{"compound": "tetragonal ordered MgZr₀.₅Ti₀.₅O₃", "space_group": "P4/mmm, no. 123", "method": "PBEsol+U", "remark": "doubtful", "hole mass (harmonic mean over directions) [m_e]": 1.629}
{"compound": "tetragonal ordered Ba₀.₅Sr₀.₅Se₀.₇₅Te₀.₂₅", "space_group": "I4/mmm, no. 139", "system": "under 2 GPa", "method": "GGA-PBEsol", "hole mass (harmonic mean over directions) [m_e]": 0.356}
{"compound": "tetragonal CaMgRb₂Sb₂", "space_group": "P4̄m2, no. 115", "method": "vdW-DF3-opt2", "remark": "doubtful", "hole mass (harmonic mean over directions) [m_e]": 0.835}
{"compound": "rhombohedral BaGa₃H₃Ra₂Si₃", "space_group": "R3, no. 146", "method": "LAK", "hole mass (harmonic mean over directions) [m_e]": 0.626}
{"compound": "α-SeSn", "system": "applied [010]–[001] shear of +2.25%", "method": "OFR2", "hole mass (harmonic mean over directions) [m_e]": 0.317, "experimental value": "unstrained SeSn (orthorhombic, distorted NaCl, Pnma): hole mass 0.15 m_e"}
{"compound": "rhombohedral Ag₂AlCl₆Na", "space_group": "R3, no. 146", "method": "DFT-LDA", "hole mass (harmonic mean over directions) [m_e]": 2.712}
{"compound": "trigonal MgSeTe₂Zn₂", "space_group": "P3m1, no. 156", "method": "TASK", "hole mass (harmonic mean over directions) [m_e]": 0.386}
{"compound": "trigonal INaO₆Pt", "space_group": "P312, no. 149", "method": "r2SCAN meta-GGA", "hole mass (harmonic mean over directions) [m_e]": 3.434}
{"compound": "rhombohedral CoLiO₆Si₂", "space_group": "R3, no. 146", "method": "HSE06 hybrid DFT", "remark": "doubtful", "hole mass (harmonic mean over directions) [m_e]": 2.295}
{"compound": "tetragonal Cs₂Se₄U", "space_group": "I4/mmm, no. 139", "method": "r2SCAN meta-GGA", "hole mass (harmonic mean over directions) [m_e]": 0.678}
{"compound": "triclinic NbO₆PbTa", "space_group": "P1̄, no. 2", "system": "P1̄ ordering, 67% unlike pairs", "method": "GGA-PBEsol", "remark": "doubtful: it relaxed to a cell whose proportions differ from the given one's by over 8%", "hole mass (harmonic mean over directions) [m_e]": 0.716, "energy relative to the Cm order [meV/atom]": 1.121}
{"compound": "trigonal BaK₂MnO₈V₂", "space_group": "P3̄m1, no. 164", "system": "+2% equibiaxial strain in (112̄0)", "method": "EV93", "remark": "doubtful", "hole mass (harmonic mean over directions) [m_e]": 8.647}
{"compound": "rhombohedral Al₄As₄SZn", "space_group": "R3m, no. 160", "method": "SG4", "hole mass (harmonic mean over directions) [m_e]": 0.290}
{"compound": "BiGeScTe₄", "system": "2D slab, biaxial in-plane strain ε = +1.5%", "method": "GGA-PBEsol", "hole mass (harmonic mean over directions) [m_e]": 0.517, "energy relative to the unstrained cell [meV/atom]": 3.004, "mean in-plane stress, positive in tension [N/m]": 1.505}
{"compound": "rhombohedral ordered AlAs₀.₇₅Sb₀.₂₅", "space_group": "R3m, no. 160", "system": "uniaxial [0001] strain of +2%", "method": "r2SCAN meta-GGA", "hole mass (harmonic mean over directions) [m_e]": 0.272, "energy relative to the unstrained cell [meV/atom]": 3.869, "uniaxial stress, positive in tension [GPa]": 2.539}
{"compound": "monoclinic BaS₆", "space_group": "C2/c, no. 15", "method": "SOGGA", "hole mass (harmonic mean over directions) [m_e]": 0.504}
{"compound": "triclinic C₁₆H₁₁N₃", "space_group": "P1̄, no. 2", "method": "HLE16", "remark": "doubtful", "hole mass (harmonic mean over directions) [m_e]": 4.660}
{"compound": "triclinic C₁₆H₂₂O₈", "space_group": "P1̄, no. 2", "system": "under 3 GPa", "method": "GAM", "hole mass (harmonic mean over directions) [m_e]": 2.138}
{"compound": "ullmannite-type BiIrSe", "system": "uniaxial [111] strain of -0.8%", "method": "GGA-PBEsol", "hole mass (harmonic mean over directions) [m_e]": 0.336, "energy relative to the unstrained cell [meV/atom]": 0.705, "uniaxial stress, positive in tension [GPa]": -1.316}
{"compound": "trigonal CSi", "space_group": "P3m1, no. 156", "system": "applied [112̄0]–[0001] shear of +0.75%", "method": "r2SCAN meta-GGA", "hole mass (harmonic mean over directions) [m_e]": 0.618, "median energy of the optical transitions [eV]": 8.004, "energy relative to the unstrained cell [meV/atom]": 0.317, "shear stress [GPa]": 1.308, "experimental value": "unstrained CSi (6H, P63mc): hole mass 1 m_e"}
{"compound": "monoclinic Fe₂Na₆O₅", "space_group": "Cm, no. 8", "method": "GGA-PBEsol", "remark": "doubtful", "hole mass (harmonic mean over directions) [m_e]": 2.873}
{"compound": "A-type La₂O₃", "system": "uniaxial [112̄0] strain of +1%", "method": "BLYP", "remark": "doubtful", "hole mass (harmonic mean over directions) [m_e]": 1.589}
{"compound": "AlSiO3", "space_group": "P-31m", "system": "+1.5% biaxial strain in the (0001) plane, other dimensions held", "method": "GLLB-SC", "hole mass (harmonic mean over directions) [m_e]": 0.947}
{"compound": "orthorhombic ordered YGa₂Al₀.₅In₀.₅N₄", "space_group": "Amm2, no. 38", "method": "TASK", "hole mass (harmonic mean over directions) [m_e]": 2.175}
{"compound": "tetragonal Al₇AsSb₆", "space_group": "I4̄m2, no. 119", "method": "mBEEF", "hole mass (harmonic mean over directions) [m_e]": 0.231}
{"compound": "trigonal GaHSiSr", "space_group": "P3m1, no. 156", "system": "-1.2% equibiaxial strain in (101̄0)", "method": "MS2", "remark": "doubtful", "hole mass (harmonic mean over directions) [m_e]": 0.622}
{"compound": "monoclinic Al₄AsNP₂", "space_group": "Pm, no. 6", "method": "r2SCAN meta-GGA", "remark": "doubtful: the gap is so narrow that the bands may be inverted", "hole mass (harmonic mean over directions) [m_e]": 0.361}
{"compound": "orthorhombic Na₂FeC₅N₆H₄O₃", "space_group": "Pnnm, no. 58", "system": "-3% equibiaxial strain in (001)", "method": "r2SCAN meta-GGA", "remark": "doubtful", "hole mass (harmonic mean over directions) [m_e]": 5.787}
{"compound": "trigonal Ga₃SSe₂", "space_group": "P3m1, no. 156", "system": "+1.5% equibiaxial strain in (0001)", "method": "r2SCAN+D3(BJ)", "hole mass (harmonic mean over directions) [m_e]": 0.333, "energy relative to the unstrained cell [meV/atom]": 3.985, "mean in-plane stress, positive in tension [GPa]": 1.908}
{"compound": "cubic HfKO₆ScTi", "space_group": "F4̄3m, no. 216", "method": "GGA-PBEsol", "remark": "doubtful", "hole mass (harmonic mean over directions) [m_e]": 1.061}
{"compound": "hexagonal CsPbCO₃H", "space_group": "P6̄m2, no. 187", "system": "under 4.5 GPa", "method": "r2SCAN meta-GGA", "hole mass (harmonic mean over directions) [m_e]": 0.153}
{"compound": "K2PdHg2Cl8", "space_group": "C2/m", "method": "GGA-PBEsol", "hole mass (harmonic mean over directions) [m_e]": 2.483}